Relaxed structures from a DFT study of Ni on Ga's site at the perfect basal screw dislocation in GaN (P63mc)

They can include metastable forms and reference structures, such as a clean host or a free molecule. Learned potentials proposed many of the starting structures, and made any amorphous part.

The defect in the dipole's cell (Ga287N288Ni, charge -1, net moment 2 μB), relaxed in r2SCAN:
576
Lattice="16.6421 -15.5336 1.5917 16.5744 15.5336 -1.592 0 0 12.7345" pbc="T T T"
N 23.268 7.442 -0.696
Ga 10.365 8.08 -0.62
N 12.207 7.447 -0.472
Ga 21.432 8.089 -0.524
N 21.436 10.045 -0.499
Ga 12.21 10.668 -0.481
N 21.429 4.878 -0.42
Ga 12.219 5.499 -0.417
N 17.735 7.461 -0.412
Ga 15.896 8.093 -0.4
N 15.898 10.043 -0.4
Ga 17.737 10.682 -0.398
Ga 21.408 2.921 -0.272
N 15.902 4.867 -0.317
Ga 17.74 5.509 -0.332
N 17.734 12.633 -0.321
Ga 15.893 13.268 -0.294
N 12.203 2.262 -0.186
Ga 15.895 2.917 -0.152
N 17.725 2.28 -0.148
N 15.931 -0.314 0.133
Ga 17.765 0.332 0.104
N 21.451 -0.32 0.194
Ga 12.242 0.317 0.178
N 3.86 2.275 0.209
Ga 29.739 2.912 0.197
N 17.772 -2.899 0.32
Ga 15.936 -2.264 0.295
Ga 23.263 0.334 0.257
N 12.247 -2.917 0.387
Ga 21.472 -2.269 0.416
N 10.431 -0.324 0.375
N 26.01 2.24 0.364
Ga 10.414 -2.269 0.529
N 10.405 -5.499 0.649
Ga 7.609 2.904 0.564
N 7.612 4.852 0.614
Ga 26.049 5.484 0.622
Ga 23.311 -4.851 0.667
N 23.301 -2.908 0.657
Ga 6.701 -4.85 0.933
Ga 24.201 8.082 0.874
N 27.016 -5.508 0.953
N 6.69 -2.893 0.962
Ga 24.219 2.89 1.004
N 24.219 4.848 0.965
Ga 9.443 5.489 0.967
N 9.43 7.439 0.958
Ga 27.025 -2.276 1.078
N 20.499 7.463 1.082
Ga 13.132 8.087 1.127
N 13.137 10.034 1.118
Ga 20.504 10.679 1.109
N 28.862 -2.922 1.214
Ga 4.854 -2.271 1.173
N 9.392 2.247 1.243
N 13.145 4.859 1.198
Ga 20.502 5.511 1.173
N 14.973 7.454 1.192
Ga 18.66 8.095 1.172
N 18.663 10.047 1.185
Ga 14.973 10.677 1.195
N 27.057 -0.334 1.253
Ga 6.644 0.35 1.318
N 18.662 4.876 1.266
Ga 14.98 5.504 1.261
N 14.975 12.626 1.284
Ga 18.657 13.269 1.278
N 4.838 -0.319 1.391
Ga 28.854 0.318 1.428
N 20.47 2.278 1.367
Ga 13.136 2.912 1.396
Ga 18.65 2.923 1.422
N 32.537 -0.315 1.462
Ga 1.147 0.33 1.484
N 14.967 2.272 1.455
N 15.003 -13.26 1.727
N 18.689 -0.311 1.724
Ga 15.004 0.324 1.706
Ga 20.52 0.341 1.735
Ga 18.679 -12.61 1.753
N 13.177 -0.322 1.784
N 28.817 2.265 1.783
Ga 4.794 2.927 1.842
N 18.698 -10.66 1.913
Ga 15.014 -10.029 1.92
N 15.01 -2.907 1.903
Ga 18.699 -2.26 1.904
Ga 26.983 2.904 1.949
N 13.181 -10.672 1.985
Ga 20.535 -10.019 2
N 15.01 -8.078 1.992
Ga 18.697 -7.434 2.009
N 18.7 -5.486 1.999
Ga 15.012 -4.856 1.991
N 20.533 -2.899 2.012
Ga 13.173 -2.271 1.951
Ga 9.446 0.318 1.958
N 6.589 2.241 2.026
N 20.535 -8.072 2.098
Ga 13.168 -7.447 2.058
N 13.174 -5.497 2.072
Ga 20.542 -4.848 2.073
N 24.305 -0.316 2.065
N 9.465 -8.091 2.23
N 9.464 -2.906 2.163
N 26.997 4.853 2.176
Ga 6.663 5.491 2.196
Ga 24.236 -7.448 2.309
N 24.244 -5.499 2.282
Ga 9.473 -4.858 2.253
Ga 24.251 -2.251 2.252
N 7.635 -5.493 2.502
Ga 26.08 -4.858 2.529
Ga 7.641 -2.257 2.543
N 23.268 7.445 2.486
N 26.076 -2.914 2.628
N 10.386 4.849 2.599
Ga 23.272 5.485 2.566
Ga 10.363 8.084 2.564
N 23.2 2.245 2.73
N 12.205 7.449 2.712
Ga 21.432 8.09 2.659
N 21.436 10.046 2.684
Ga 12.206 10.672 2.703
N 3.921 -2.901 2.765
Ga 29.777 -2.27 2.832
N 7.688 -0.313 2.756
Ga 26.05 0.314 2.841
Ga 10.377 2.907 2.833
N 21.428 4.88 2.764
Ga 12.218 5.5 2.766
N 17.735 7.461 2.771
Ga 15.895 8.093 2.784
N 15.898 10.043 2.785
Ga 17.736 10.682 2.786
Ga 21.407 2.925 2.92
N 15.902 4.867 2.866
Ga 17.739 5.51 2.852
N 17.733 12.633 2.862
Ga 15.893 13.268 2.891
N 2.077 -0.314 3.05
N 29.789 -0.322 3.005
Ga 3.901 0.34 3.032
N 12.203 2.263 2.997
N 17.722 2.278 3.036
Ga 15.893 2.917 3.032
Ga 31.608 0.324 3.074
N 17.758 -13.257 3.323
Ga 15.925 -12.616 3.333
N 15.93 -0.315 3.315
Ga 17.763 0.332 3.29
N 21.446 -0.315 3.383
Ga 12.242 0.318 3.361
N 3.86 2.275 3.393
Ga 29.743 2.913 3.382
N 15.939 -10.666 3.499
Ga 17.774 -10.022 3.51
N 17.77 -2.899 3.505
Ga 15.934 -2.264 3.479
Ga 23.256 0.353 3.486
N 26.004 2.252 3.538
N 21.463 -10.657 3.594
Ga 12.251 -10.034 3.601
N 17.773 -8.073 3.594
Ga 15.933 -7.439 3.583
N 15.936 -5.49 3.585
Ga 17.776 -4.848 3.582
N 12.247 -2.917 3.57
Ga 21.466 -2.263 3.605
N 10.43 -0.324 3.558
N 12.242 -8.081 3.658
Ga 21.466 -7.437 3.705
N 21.47 -5.488 3.684
Ga 12.246 -4.865 3.669
Ga 10.414 -2.269 3.712
Ga 7.609 2.904 3.748
Ga 10.399 -7.451 3.807
N 10.406 -5.497 3.832
Ga 23.31 -4.842 3.85
N 23.299 -2.893 3.832
N 7.612 4.852 3.798
Ga 26.051 5.491 3.806
N 23.302 -8.091 3.879
N 27.012 -5.501 4.135
Ga 6.701 -4.849 4.116
N 6.69 -2.892 4.145
N 24.221 4.861 4.148
N 9.429 7.443 4.141
Ga 24.202 8.087 4.057
Ga 24.212 2.905 4.201
Ga 9.442 5.492 4.151
Ga 27.016 -2.264 4.261
N 20.498 7.465 4.265
Ga 13.131 8.09 4.311
N 13.135 10.037 4.301
Ga 20.503 10.681 4.292
N 28.853 -2.917 4.396
Ga 4.854 -2.271 4.356
N 27.036 -0.322 4.425
N 9.392 2.247 4.427
N 13.144 4.86 4.381
N 18.66 4.877 4.449
Ga 14.979 5.505 4.444
Ga 20.5 5.513 4.358
N 14.971 7.456 4.375
Ga 18.659 8.096 4.356
N 18.663 10.048 4.368
Ga 14.971 10.679 4.378
Ga 6.645 0.351 4.501
N 20.465 2.28 4.55
N 14.971 12.628 4.467
Ga 18.657 13.269 4.462
N 4.838 -0.319 4.574
N 32.537 -0.316 4.648
Ga 28.842 0.32 4.61
N 14.965 2.273 4.638
Ga 13.134 2.913 4.579
Ga 18.646 2.923 4.606
Ga 1.147 0.33 4.668
N 15.005 -13.26 4.911
Ga 18.679 -12.61 4.937
N 18.686 -0.311 4.907
Ga 15.002 0.324 4.889
Ga 20.517 0.344 4.931
N 13.175 -0.322 4.967
N 28.814 2.267 4.964
Ga 4.794 2.928 5.025
N 18.698 -10.66 5.096
Ga 15.015 -10.029 5.104
N 15.01 -2.907 5.087
Ga 13.173 -2.271 5.135
Ga 18.696 -2.26 5.09
Ga 9.446 0.318 5.142
Ga 26.981 2.908 5.13
N 13.183 -10.671 5.169
Ga 20.535 -10.018 5.184
N 15.011 -8.078 5.175
Ga 13.169 -7.446 5.242
Ga 18.697 -7.434 5.193
N 18.7 -5.486 5.183
Ga 15.012 -4.856 5.175
N 20.53 -2.897 5.196
N 24.285 -0.303 5.228
N 6.589 2.242 5.21
N 20.535 -8.071 5.282
N 13.174 -5.496 5.256
Ga 20.542 -4.846 5.26
N 9.464 -2.904 5.346
N 9.466 -8.086 5.413
Ga 9.473 -4.856 5.437
Ga 24.243 -2.241 5.438
N 26.998 4.857 5.357
Ga 6.663 5.492 5.379
Ga 24.234 -7.443 5.493
N 24.241 -5.492 5.464
N 7.635 -5.489 5.685
Ga 26.077 -4.85 5.713
Ga 7.641 -2.257 5.727
Ga 23.269 5.498 5.748
N 23.266 7.455 5.668
Ga 10.362 8.089 5.747
N 26.068 -2.904 5.81
N 10.386 4.85 5.782
Ga 21.43 8.095 5.842
N 3.921 -2.9 5.948
N 7.688 -0.312 5.939
N 23.199 2.253 5.893
N 21.426 4.885 5.947
Ga 12.217 5.502 5.95
N 12.203 7.451 5.895
N 21.435 10.05 5.868
Ga 12.204 10.675 5.887
Ga 29.771 -2.267 6.016
Ga 26.036 0.323 6.029
Ga 10.377 2.907 6.016
N 15.9 4.868 6.049
Ga 17.737 5.511 6.035
N 17.734 7.462 5.954
Ga 15.895 8.094 5.967
N 15.898 10.044 5.967
Ga 17.736 10.683 5.969
N 17.733 12.634 6.045
Ga 21.406 2.927 6.101
Ga 15.893 13.269 6.073
N 2.078 -0.314 6.233
N 29.781 -0.319 6.186
Ga 3.901 0.34 6.216
N 12.203 2.263 6.181
N 17.716 2.279 6.218
Ga 15.89 2.917 6.215
Ga 31.603 0.324 6.257
N 17.758 -13.257 6.508
Ga 15.925 -12.616 6.518
N 15.925 -0.315 6.497
Ga 12.242 0.318 6.545
Ga 17.758 0.331 6.474
N 21.447 -0.309 6.563
N 3.86 2.275 6.577
Ga 29.739 2.913 6.567
N 15.939 -10.666 6.683
Ga 17.774 -10.022 6.694
N 17.769 -2.9 6.689
Ga 15.934 -2.264 6.663
N 10.43 -0.324 6.742
Ga 23.262 0.361 6.704
N 25.998 2.261 6.712
N 21.463 -10.657 6.777
Ga 12.252 -10.033 6.784
N 12.242 -8.08 6.841
N 17.773 -8.073 6.778
Ga 15.933 -7.439 6.768
N 15.936 -5.49 6.769
Ga 17.776 -4.848 6.766
N 12.247 -2.916 6.754
Ga 21.464 -2.255 6.791
Ga 21.466 -7.436 6.889
N 21.471 -5.487 6.867
Ga 12.246 -4.864 6.853
Ga 10.415 -2.269 6.897
Ga 7.609 2.904 6.931
Ga 10.4 -7.448 6.99
N 10.406 -5.495 7.016
Ga 23.309 -4.833 7.035
N 23.295 -2.886 7.017
N 7.612 4.851 6.981
Ga 26.051 5.495 6.987
N 23.302 -8.091 7.061
Ga 24.201 8.083 7.243
N 27.008 -5.496 7.318
Ga 6.701 -4.849 7.3
N 6.691 -2.892 7.329
N 24.223 4.883 7.32
Ga 9.442 5.491 7.333
N 9.429 7.441 7.323
Ga 27.007 -2.256 7.448
Ga 24.198 2.928 7.368
N 20.497 7.47 7.447
Ga 4.854 -2.271 7.54
Ga 20.497 5.517 7.539
Ga 13.132 8.09 7.494
Ga 18.659 8.098 7.539
N 13.136 10.037 7.481
Ga 20.503 10.68 7.477
N 28.847 -2.914 7.58
N 27.027 -0.317 7.609
N 9.392 2.247 7.61
N 13.144 4.86 7.565
N 18.657 4.878 7.631
Ga 14.98 5.505 7.628
N 14.972 7.455 7.558
N 18.662 10.049 7.552
Ga 14.972 10.679 7.561
N 14.974 12.627 7.649
Ga 18.657 13.269 7.645
Ga 6.645 0.35 7.685
N 20.456 2.278 7.723
N 4.838 -0.319 7.758
N 32.537 -0.315 7.828
Ga 28.833 0.32 7.795
N 14.966 2.273 7.823
Ga 13.135 2.913 7.763
Ga 18.645 2.923 7.787
Ga 1.147 0.33 7.851
N 15.002 -13.26 8.095
Ga 18.679 -12.61 8.121
N 18.677 -0.311 8.084
Ga 15.003 0.324 8.074
Ga 20.523 0.338 8.121
N 28.809 2.267 8.148
N 13.176 -0.321 8.152
Ga 4.794 2.927 8.209
N 18.698 -10.66 8.28
Ga 15.014 -10.029 8.288
N 15.01 -2.907 8.272
Ga 13.173 -2.271 8.319
Ga 18.7 -2.257 8.272
Ga 9.446 0.318 8.326
Ga 26.972 2.901 8.31
N 13.181 -10.671 8.353
Ga 20.535 -10.018 8.368
N 15.01 -8.078 8.359
Ga 13.169 -7.446 8.427
Ga 18.697 -7.434 8.377
N 13.173 -5.497 8.44
N 18.7 -5.486 8.367
Ga 15.012 -4.856 8.359
Ga 20.543 -4.843 8.443
N 20.531 -2.901 8.379
N 24.277 -0.28 8.384
N 6.589 2.241 8.394
N 20.535 -8.072 8.465
N 9.464 -2.905 8.53
N 26.993 4.852 8.541
N 9.468 -8.082 8.595
N 24.24 -5.493 8.646
Ga 9.473 -4.858 8.622
Ga 24.227 -2.201 8.631
Ga 6.663 5.491 8.562
Ga 24.234 -7.442 8.675
N 7.635 -5.491 8.87
Ga 26.072 -4.842 8.896
Ga 7.641 -2.257 8.911
Ga 23.269 5.482 8.934
N 23.267 7.447 8.855
Ga 10.364 8.084 8.927
N 26.061 -2.897 8.997
N 23.199 2.312 8.999
N 10.387 4.849 8.965
Ga 21.431 8.09 9.027
N 3.921 -2.9 9.132
N 7.688 -0.313 9.123
N 21.418 4.895 9.128
Ga 12.218 5.5 9.133
N 12.205 7.449 9.078
N 17.735 7.462 9.138
N 21.435 10.046 9.052
Ga 12.207 10.672 9.068
Ga 29.774 -2.267 9.196
Ga 25.999 0.319 9.22
Ga 10.377 2.907 9.2
N 15.901 4.868 9.233
Ga 17.739 5.51 9.219
Ga 15.896 8.094 9.15
N 15.898 10.044 9.151
Ga 17.736 10.682 9.153
N 17.734 12.633 9.229
Ga 21.414 2.93 9.259
Ga 15.893 13.269 9.256
N 2.078 -0.314 9.416
N 29.787 -0.32 9.364
Ga 3.901 0.34 9.399
Ga 31.606 0.325 9.437
N 12.203 2.263 9.365
N 17.721 2.279 9.404
Ga 15.894 2.917 9.399
N 17.757 -13.257 9.691
Ga 15.924 -12.616 9.701
N 15.928 -0.314 9.683
N 21.433 -0.31 9.723
Ga 12.242 0.317 9.729
Ga 17.764 0.33 9.656
Ga 29.736 2.913 9.749
Ga 15.935 -2.264 9.847
N 3.86 2.275 9.76
N 15.939 -10.666 9.867
Ga 17.774 -10.022 9.878
Ga 17.777 -4.847 9.949
N 12.247 -2.917 9.938
N 17.771 -2.899 9.873
N 10.431 -0.324 9.926
Ni 23.276 0.43 9.898
N 26.002 2.251 9.905
N 21.463 -10.657 9.961
Ga 12.248 -10.036 9.968
N 12.241 -8.083 10.025
N 17.773 -8.074 9.961
Ga 15.933 -7.439 9.951
N 15.936 -5.49 9.953
N 21.472 -5.49 10.05
Ga 12.245 -4.865 10.037
Ga 21.476 -2.227 9.967
Ga 21.467 -7.436 10.072
Ga 10.414 -2.269 10.08
Ga 7.609 2.903 10.114
N 23.302 -8.092 10.244
Ga 10.399 -7.452 10.176
N 10.405 -5.497 10.201
Ga 23.309 -4.833 10.215
N 23.302 -2.889 10.207
N 7.612 4.851 10.164
Ga 26.044 5.48 10.174
Ga 24.201 8.081 10.425
N 27.013 -5.503 10.494
Ga 6.7 -4.85 10.484
N 6.69 -2.893 10.513
Ga 24.193 2.87 10.516
N 24.216 4.844 10.514
Ga 9.443 5.49 10.517
N 9.431 7.44 10.506
Ga 27.018 -2.263 10.626
N 20.498 7.466 10.635
Ga 4.854 -2.271 10.724
N 13.145 4.859 10.748
Ga 20.5 5.512 10.724
N 14.973 7.455 10.742
Ga 13.132 8.087 10.677
Ga 18.66 8.096 10.723
N 13.137 10.034 10.665
N 18.662 10.048 10.736
Ga 14.972 10.678 10.745
Ga 20.504 10.679 10.661
N 28.857 -2.918 10.762
N 27.047 -0.323 10.778
N 9.392 2.247 10.794
N 18.66 4.877 10.816
Ga 14.981 5.504 10.812
N 14.975 12.627 10.833
Ga 18.657 13.268 10.829
N 4.838 -0.319 10.942
Ga 6.644 0.35 10.868
N 20.474 2.287 10.908
Ga 13.136 2.912 10.947
N 32.537 -0.315 11.012
Ga 1.147 0.33 11.034
Ga 28.844 0.32 10.97
N 14.967 2.273 11.007
Ga 18.654 2.923 10.97
N 15.001 -13.26 11.278
Ga 18.679 -12.61 11.305
N 13.177 -0.322 11.336
N 18.689 -0.307 11.276
Ga 15.004 0.324 11.258
Ga 20.534 0.342 11.26
N 28.81 2.266 11.332
Ga 4.794 2.927 11.392
N 13.18 -10.672 11.537
N 18.698 -10.66 11.464
Ga 15.013 -10.029 11.472
N 15.01 -8.078 11.543
N 18.701 -5.486 11.549
Ga 15.012 -4.856 11.543
N 15.01 -2.907 11.455
Ga 13.174 -2.271 11.503
Ga 18.704 -2.256 11.454
Ga 9.446 0.318 11.509
Ga 26.97 2.895 11.501
Ga 20.535 -10.019 11.551
N 20.535 -8.073 11.648
Ga 13.168 -7.448 11.61
Ga 18.697 -7.434 11.56
N 13.174 -5.498 11.624
Ga 20.544 -4.844 11.622
N 20.536 -2.898 11.561
N 6.589 2.241 11.577
N 9.464 -2.906 11.714
N 24.382 -0.369 11.673
N 26.993 4.848 11.727
Ga 6.663 5.491 11.746
N 9.464 -8.093 11.78
N 24.244 -5.496 11.829
Ga 9.472 -4.858 11.805
Ga 24.269 -2.266 11.819
Ga 24.235 -7.446 11.857
N 7.634 -5.493 12.054
Ga 26.087 -4.866 12.079
Ga 7.641 -2.257 12.094
N 10.387 4.849 12.149
Ga 23.274 5.479 12.115
N 26.096 -2.932 12.181
N 3.921 -2.901 12.316
N 7.688 -0.313 12.307
N 23.199 2.232 12.269
Ga 29.776 -2.27 12.38
Ga 26.065 0.285 12.409
Ga 10.377 2.907 12.383
N 29.786 -0.321 12.549
N 2.077 -0.314 12.6
Ga 3.901 0.34 12.583
Ga 31.606 0.324 12.622
N 17.757 -13.257 12.874
Ga 15.924 -12.616 12.884
N 15.939 -10.666 13.05
N 21.463 -10.657 13.145
Ga 17.774 -10.022 13.061
N 17.773 -8.073 13.145
Ga 15.933 -7.439 13.134
N 15.937 -5.49 13.136
Ga 17.777 -4.847 13.131
Ga 12.247 -10.038 13.152
N 12.24 -8.084 13.209
N 21.469 -5.491 13.233
Ga 12.245 -4.866 13.22
Ga 21.466 -7.439 13.255
N 23.302 -8.092 13.428
Ga 10.397 -7.454 13.358
